amorphous InGaZnO4 with a low mass density of 5.53 g cm⁻³, O atom (bonded to 3 Ga; 2.66 Å from the defect) at an O vacancy holding one H (charge +1; as H on metal; the missing O was bonded to 1 Ga and 3 Zn; nearest metals Ga at 1.9 Å, Zn at 2.1 Å, Zn at 2.7 Å, Zn at 3.3 Å and Zn at 3.4 Å)
functional: DFT (r2SCAN)
remark: not checked against measurements; a learned potential made the glass; without the cell's charged background, about 0.2 eV higher per unit of positive charge; with the core hole its sign may differ
initial-state contribution to the O 1s binding energy shift from the average over O atoms in the defect-free film: 0.06 eV
ΔEB(O 1s, initial state) with respect to the same site in the defect-free cell: 0.17 eV